hydrogen interstitial (H_i) in a-InGaZnO4 quenched at a rate of 3 K/ps, 4-site average, local environment 1 In + 1 Ga | hybrid DFT (HSE06) (remark: a learned potential made the glass; not checked against measurements; in r2SCAN it would probably ionise first at some sites) | min. hopping barrier (single hop), H moving among metals, charge state -1 0.72 eV